## Mo2Ta (space group #164), neutral B(i) defect, molybdenum-rich, 36 atoms/cell
DFT (PBEsol) results
ΔEf: 1.4 eV

## PdIrHfSc (space group #216), neutral Hf(Ir) defect, 32-atom simulation cell, with respect to the elemental phases
optB88-vdW results
remark: doubtful: it includes the strain energy of another functional's geometry
ΔEf: 3.4 eV

## Bi5InCa2 (space group #139), neutral In(i) defect, 32-atom simulation cell, with respect to the elemental phases
DFT-LDA results
remark: doubtful: it includes the strain energy of another functional's geometry
ΔEf: 0.9 eV

## Ni5Pt6Co (space group #123), neutral Va(Ni) defect (site 3 of 3), 48-atom simulation cell, with respect to the elemental phases
DFT (PBEsol) results
ΔEf: 1.5 eV

## InTi3N2 (space group #194), neutral Ti(In) defect, 48-atom simulation cell, with respect to the elemental phases
DFT-LDA results
remark: doubtful: it includes the strain energy of another functional's geometry
ΔEf: 0.6 eV

## Mg2Zn4S5Se (space group Cm), neutral S vacancy (site 3 of 5), 36-atom cell, from the pure elements
DFT (PBEsol) results
ΔEf: 3.6 eV

## ZnTi4N2 (space group #63), neutral Va(N) defect, 42-atom simulation cell, with respect to the elemental phases
DFT-LDA results
remark: doubtful: it includes the strain energy of another functional's geometry
ΔEf: 5.3 eV

## AuHf4S8 (space group #119), neutral Va(S) defect (4-fold site), 26-atom simulation cell, with respect to the elemental phases
DFT (PBEsol) results
ΔEf: 1.8 eV

## SnCd3Pb4Se8 (space group #6), neutral Li(i) defect, 32-atom simulation cell, with respect to the elemental phases
SCAN results
remark: doubtful: it includes the strain energy of another functional's geometry
ΔEf: -0.5 eV

## HgAg2Se2 (space group #12), neutral F(i) defect, 35-atom simulation cell, with respect to the elemental phases
r2SCAN+D3(BJ) results
ΔEf: -1.8 eV

## alpha-ZrBaP2O8, neutral Va(O) defect (site 1 of 3), 36-atom simulation cell, with respect to the elemental phases
BLYP results
remark: doubtful: it includes the strain energy of another functional's geometry
ΔEf: 4.4 eV

## Ba4GeP (space group #70), neutral Va(Ge) defect, 24-atom simulation cell, with respect to the elemental phases
DFT (PBEsol) results
ΔEf: 2.1 eV

## ZrPd9Sb2 (space group P4/mmm), neutral Zr-on-Sb antisite, 24-atom cell, from the pure elements
rVV10 results
remark: doubtful: it includes the strain energy of another functional's geometry
ΔEf: -2.0 eV

## MoTa3 (space group #51), neutral Va(Ta) defect (site 1 of 3), molybdenum-rich, 32 atoms/cell
SCAN+rVV10 results
remark: doubtful: it includes the strain energy of another functional's geometry
ΔEf: 4.6 eV

## B2 ZnSc, neutral Va(Zn) defect, scandium-rich, 32 atoms/cell
r2SCAN meta-GGA results
ΔEf: 0.9 eV

## ordered Cd0.8Zn0.2S0.2Te0.8 (space group #8), neutral Va(Te) defect (site 2 of 4), 30-atom simulation cell, with respect to the elemental phases
SevenNet-l3i5 (machine-learned potential) results
ΔEf: 2.2 eV